Crystal & System & Theory & Remark & Result \\
\hline
ZnTe (F-43m) with In on 1.56% of the Zn sites (2.8×10²⁰ cm⁻³) & periodic array of neutral dopants, at the undoped r2SCAN+rVV10 lattice, no spin-orbit coupling & LAK on r²SCAN geometries & not checked against measurements & computed majority-spin in-gap impurity band centroid above the valence band edge 1.79 eV; computed E$_{min}$ − E$_{VBM}$ for the majority-spin impurity band in the gap 1.58 eV; computed highest energy of the dopant-induced gap band in the majority spin channel with respect to the VBM 1.85 eV; in-gap impurity band filling (majority spin) 100 %; weight of the majority-spin in-gap impurity states on the In site 32 %; contribution of the atoms neighboring In to the majority-spin in-gap impurity band 50 % \\
2H-MoS2 (P63/mmc) with Cl on 1% of the S sites (3.7×10²⁰ cm⁻³) & bulk layered crystal, periodic array of neutral dopants, at the undoped r2SCAN+rVV10 lattice, site symmetry m, no spin-orbit coupling & LAK on r²SCAN+rVV10 geometries & not checked against measurements; another form is close in energy, and other methods may prefer it & computed majority-spin in-gap impurity band centroid above the valence band edge 0.57 eV; computed E$_{min}$ − E$_{VBM}$ for the majority-spin impurity band in the gap 0.55 eV; computed highest energy of the dopant-induced gap band in the majority spin channel with respect to the VBM 0.59 eV; in-gap impurity band filling (majority spin) 100 %; weight of the majority-spin in-gap impurity states on the Cl site 9 %; contribution of the atoms neighboring Cl to the majority-spin in-gap impurity band 63 % \\
Si-substituted AlN (P63mc, Al-site dopant fraction 2.78%, dopant concentration 1.3×10²¹ cm⁻³) & supercell with periodic neutral dopants, lattice constants from r2SCAN for the undoped host, m site, no spin-orbit & TASK on r²SCAN geometries & not checked against measurements; another form is close in energy, and other methods may prefer it & computed majority-spin in-gap impurity band centroid above the valence band edge 4.70 eV; computed E$_{min}$ − E$_{VBM}$ for the majority-spin impurity band in the gap 4.55 eV; computed highest energy of the dopant-induced gap band in the majority spin channel with respect to the VBM 4.78 eV; in-gap impurity band filling (majority spin) 100 %; weight of the majority-spin in-gap impurity states on the Si site 21 %; contribution of the atoms neighboring Si to the majority-spin in-gap impurity band 32 % \\
InGaZnO4 (R3m) with Mn on 11.1% of the In sites (1.4×10²¹ cm⁻³) & crystal with Ga and Zn in separate layers, periodic array of neutral dopants, at the undoped r2SCAN lattice, no spin-orbit coupling & LAK on r²SCAN geometries & not checked against measurements & computed majority-spin in-gap impurity band centroid above the valence band edge 0.98 eV; computed E$_{min}$ − E$_{VBM}$ for the majority-spin impurity band in the gap 0.94 eV; computed highest energy of the dopant-induced gap band in the majority spin channel with respect to the VBM 1.03 eV; in-gap impurity band filling (majority spin) 100 %; weight of the majority-spin in-gap impurity states on the Mn site 54 %; contribution of the atoms neighboring Mn to the majority-spin in-gap impurity band 36 % \\
S-substituted AlN (P63mc, N-site dopant fraction 2.78%, dopant concentration 1.3×10²¹ cm⁻³) & supercell with periodic neutral dopants, lattice constants from r2SCAN for the undoped host, m site, no spin-orbit & r²SCAN & not checked against measurements & computed majority-spin in-gap impurity band centroid above the valence band edge 3.96 eV; computed E$_{min}$ − E$_{VBM}$ for the majority-spin impurity band in the gap 3.79 eV; computed highest energy of the dopant-induced gap band in the majority spin channel with respect to the VBM 4.03 eV; in-gap impurity band filling (majority spin) 100 %; weight of the majority-spin in-gap impurity states on the S site 0.0 %; contribution of the atoms neighboring S to the majority-spin in-gap impurity band 21 % \\